crystal  case  method  remark  vertical transition level relative to the valence band maximum of GaN, q = 0 → +1 [eV]  energy gained by relaxing the defect in charge state +1 from the geometry of charge state 0 [eV]  configuration-coordinate difference ΔQ between the +1 and 0 charge states [amu^½ Å]
an O vacancy near the interface of HfO2 on GaN(0001)  4.7 Å into the amorphous HfO2 from interface 2, the N face, (000-1), of GaN against HfO2, at a site bonded to 3 Hf  HSE06  one site in one model; one charge is only metastable; this method missed its lab check; includes rebonding  2.04  1.20  10.1